DFT results

an extra Ru atom in silicon-rich hydrogenated amorphous silicon nitride (SiN:H) with 13% H (charge 0, mean over cells) was studied in DFT (r2SCAN) (remark: not checked against measurements; the glass is a bond-switching model), where its barrier to migrate 10 Å from its lowest site equals 4.21 eV.
The removal of one surface atom as AgBr(g) on initially unpassivated silver (100) surface with bromine adsorbed to an areal density of 18.1 atoms/nm² (surface area of 1.33 nm² per cell) was studied in r²SCAN+rVV10 (remark: not checked against measurements; a rebuilt layer, which a real surface needn't reach; an upper bound), where its removal energy (at the easiest site found, with any ligands taken from the surface) equals 3.21 eV.
An O atom (bonded to 3 In and 1 Ga at 1.90 to 2.24 Å) in amorphous In-Ga-Zn oxide (In:Ga:Zn = 2:1:2) (defect-free, quenched sample 3) was studied in r²SCAN with semicore states (remark: such values missed their lab check; a learned potential made the glass), where its quadrupole coupling C_Q of ¹⁷O equals -1.86 MHz.
Within DFT-PBEsol, polar orthorhombic (Pca21) ZrO2 with La on 3.12% of the cation sites, Gd on 3.12% of the cation sites and compensating vacancies on 1.56% of the O sites (stress-free, one quasi-random Zr30LaGdO63 cell) (remark: not checked against measurements) is found to have a Hill bulk modulus of 195 GPa and a Hill shear modulus of 95 GPa.
the gas-phase reaction WOF4(AsH3) → WOF4 + AsH3 was studied in ωB97M-V//PBE0-D3(BJ) (remark: this method missed its lab check), where its bond dissociation enthalpy at 298 K equals 33.4 kJ/mol, its Gibbs energy of reaction at 298 K and 1 bar equals -1 kJ/mol, its Gibbs energy of reaction at 500 K and 1 bar equals -27 kJ/mol and its Gibbs energy of reaction at 700 K and 1 bar equals -52 kJ/mol.
Ag1 Ti2 (space group I4/mmm, No. 139) (r2SCAN-relaxed structure) was studied in HSE06 + Boltzmann transport with a constant mean free path (remark: the same calculation in r2SCAN missed its lab check), where its ordinary weak-field Hall coefficient at 295 K (negative if electron-like) (field along a) equals 1.06 ×10⁻¹⁰ m³/C, its ordinary weak-field Hall coefficient at 295 K (negative if electron-like) (field along c) equals 2.23 ×10⁻¹⁰ m³/C and its ordinary weak-field Hall coefficient at 295 K (negative if electron-like) (averaged over directions) equals 1.45 ×10⁻¹⁰ m³/C.
the gas-phase dissociative ionization e⁻ + InCl3(py) → InCl3⁺ + pyridine + 2 e⁻ (py: pyridine) was studied in ωB97M-V//ωB97X-D3(BJ) (remark: not checked against measurements), where its thermochemical threshold energy at 0 K equals 12.43 eV.
the reaction SiICH2CHCH2* → SiCH2CHCH2* + I* on Ni-terminated δ-Ni2Si(100) (axes b < a < c) was studied in harmonic transition-state theory on optB88-vdW//rev-vdW-DF2 (remark: the same calculation in rev-vdW-DF2 missed its lab check on barriers), where its log10 of the forward rate constant in s⁻¹ (200 °C) equals 11.7, its log10 of the forward rate constant in s⁻¹ (300 °C) equals 11.9, its log10 of the forward rate constant in s⁻¹ (400 °C) equals 11.9 and its log10 of the backward rate constant in s⁻¹ (300 °C, per site at unit coverages) equals 7.2.